Simulation summary

When an O atom (bonded to 1 In, 1 Ga and 1 Zn; 3.20 Å from the defect) at an O vacancy holding one H (charge +1; as H on metal; the missing O was bonded to 2 Ga and 1 Zn; nearest metals Ga at 1.8 Å, Zn at 2.0 Å, Ga at 2.8 Å, Zn at 3.2 Å and In at 3.3 Å) in non-crystalline InGaZnO4 is calculated with LAK on r2SCAN geometries (remark: such values missed their lab check; a learned potential made the glass), the oxygen-17 quadrupolar coupling C_Q is 3.95 MHz.